First-principles data

Compound  System  Functional  Nearest W neighbour distance from the Cu solute [Å]  Bader charge of the copper solute [e]  Site volume of the Cu solute from Voronoi tessellation [Å^3]
Cu solute at the Σ5(310)[001] STGB in bcc W  most stable site, solute coverage of 1 atom per 0.79 nm²  DFT (r2SCAN)  2.55  -0.39  16.2